Calculated properties

r2SCAN meta-GGA gives tetragonal Na2PdH4 (P4/mmm) a calculated smallest valence-to-conduction band separation at the same k-point of 1.21 eV. HSE06 hybrid DFT gives orthorhombic ordered Ga0.2Al0.8As (Cmc2_1) a calculated smallest valence-to-conduction band separation at the same k-point of 2.25 eV, a calculated band gap with SOC of 2.06 eV, a density of 3.99 g/cm3 and a decomposition energy ΔE_d (compound minus competing phases) of 8 meV per atom. PBE0 predicts that CaTa2O6 (P-31m) has a calculated smallest valence-to-conduction band separation at the same k-point of 6.70 eV, a calculated band gap with SOC of 6.67 eV, a density of 6.86 g/cm3 and a decomposition energy ΔE_d (compound minus competing phases) of 31 meV per atom. As measured, CaTa2O6 (phase not stated) has a band gap of 4.0 eV. r²SCAN+rVV10 gives tetragonal TlInTe2 (I4/mcm) a calculated smallest valence-to-conduction band separation at the same k-point of 0.94 eV.